## tetragonal MnRu4V5 [P4/mmm, tetragonal], (110) facet, 8.3 Å slab
SevenNet-0 (machine-learned potential) results
γ_surf: 2.02 J m⁻²

## rhombohedral At5K4Na [R-3m, rhombohedral], (11-20) facet, 10.0 Å slab
HSE06 results
γ_surf: 0.15 J m⁻²

## orthorhombic CoNbP [Pnma, orthorhombic], (010) facet, 3.6 Å slab
PET-MAD-S 1.6 (machine-learned potential) results
γ_surf: 2.56 J m⁻²

## tetragonal PtRh2 [I4/mmm, tetragonal], (110) facet, 9.5 Å slab
r2SCAN results
γ_surf: 2.48 J m⁻²

## hexagonal CuIn3Ir2Mg3 [P-62m, hexagonal], (10-10) facet, 13.2 Å slab
HSE06 results
remark: doubtful: it includes the strain energy of another functional's geometry
γ_surf: 1.31 J m⁻²

## orthorhombic Ni2P3V4 [Amm2, orthorhombic], (010) facet, 5.2 Å slab
r2SCAN results
remark: doubtful
γ_surf: 2.04 J m⁻²

## tetragonal Au3In4Sn2 [I-4m2, tetragonal], (100) facet, 9.3 Å slab
PET-OMat-S (machine-learned potential) results
γ_surf: 0.44 J m⁻²

## Bi3AsS3 [P21/m], (010) surface, 10.3 Å film
r2SCAN+D3(BJ) results
γ_surf: 0.63 J m⁻²

## orthorhombic AgIrMoW [Pmm2, orthorhombic], (010) facet, 15.7 Å slab
r2SCAN results
γ_surf: 2.17 J m⁻²

## tetragonal BaBi2Zn2 [I4/mmm, tetragonal], (100) facet, 5.0 Å slab
r2SCAN results
γ_surf: 0.46 J m⁻²

## monoclinic CdHgTe4Zn2 [Cm, monoclinic], (010) facet, 4.4 Å slab
PET-OMat-S (machine-learned potential) results
γ_surf: 0.12 J m⁻²

## monoclinic Co2Ir3Ru2 [C2/m, monoclinic], (100) facet, 13.0 Å slab
PBEsol results
γ_surf: 2.85 J m⁻²